Computed values

Q: What does HSE12s give for tetragonal Fe1 Pd9 Sn2 (No. 123)?
A: The highest spin magnetic moment among all atomic sites is 4.073 μ_B.

Task: estimate the PBEsol+SOC result for orthorhombic Ca1 Cu1 O4 Pt1 (No. 74).
Answer: highest spin magnetic moment among all atomic sites 0.540 μ_B and largest absolute orbital contribution to an atom's magnetic moment 0.028 μ_B

Task: estimate the r2SCAN meta-GGA result for the (100) surface of zircon terbium vanadate (10.7-Å-thick slab).
Answer: highest spin magnetic moment among all atomic sites 5.841 μ_B

Task: estimate the r2SCAN meta-GGA result for tungsten incorporated on the silicon sublattice (WSi) in cubic N2 Si1 (No. 205) (site fraction 1/16) (remark: doubtful).
Answer: highest spin magnetic moment among all atomic sites 1.073 μ_B

Task: estimate the HSE06 hybrid DFT result for lead incorporated on the zinc sublattice (PbZn) in chalcopyrite-type zinc tin antimonide (site fraction 1/10).
Answer: highest spin magnetic moment among all atomic sites 0.000 μ_B

Q: What does r2SCAN meta-GGA give for the (11-20) surface of rhombohedral Gd1 K1 Te2 (No. 166) (8.9-Å-thick slab)?
A: The highest spin magnetic moment among all atomic sites is 7.084 μ_B.

Q: What does r2SCAN+rVV10 give for the (100) surface of Ba2CrO3F (P4/nmm) (7.9 Å film)?
A: The highest spin magnetic moment among all atomic sites is 2.459 μ_B.

Task: estimate the MGGAC result for tetragonal Ag1 Ho1 Te2 (No. 113).
Answer: highest spin magnetic moment among all atomic sites 3.863 μ_B

Task: estimate the PBEsol+U result for rhombohedral Co1 Cr2 Ga1 O6 (No. 146).
Answer: highest spin magnetic moment among all atomic sites 2.449 μ_B

Task: estimate the r2SCAN+rVV10 result for a neutral zirconium-on-bismuth antisite (ZrBi) (site 2 of 2) in rhombohedral Bi2 Ca1 O6 Zr1 (No. 146) (30 atoms/cell) (remark: doubtful: differences from other cells or methods may come from unequal k-meshes, smearings or other settings).
Answer: highest spin magnetic moment among all atomic sites 0.194 μ_B

Task: estimate the HSE06 hybrid DFT result for the (001) surface of tetragonal NiTa2O6 (nickel tantalate) (No. 136) (13.5-Å-thick slab).
Answer: highest spin magnetic moment among all atomic sites 1.759 μ_B

Task: estimate the r2SCAN+D3(BJ)-ATM result for triclinic Mo1 O6 Ta1 V2 (No. 1) (remark: doubtful).
Answer: highest spin magnetic moment among all atomic sites 2.111 μ_B